| compound | system | functional | result |
|---|---|---|---|
| tetragonal GeO2 | W_Ge defect, charge +1, spin 1/2, about D2h symmetry | PBEsol on HSE06 geometries | net spin on all the Ge atoms 0.09 electrons; net spin on all the O atoms 0.22 electrons; net spin on all the W atoms 0.69 electrons |
| zinc-blende Si0.5Ge0.5 | substitutional vanadium impurity at the silicon site, ordered alloy, q = -1, S = 1, approximately Td symmetry | HSE06 | net spin on all the Ge atoms -0.24 electrons; net spin on all the Si atoms -0.06 electrons; net spin on all the V atoms 2.31 electrons |
| Ge | Ti_i defect, experimental lattice constant, charge state +1, S = 3/2, approximately Td symmetry | HSE06 | net spin on all the Ge atoms 1.11 electrons; net spin on all the Ti atoms 1.89 electrons |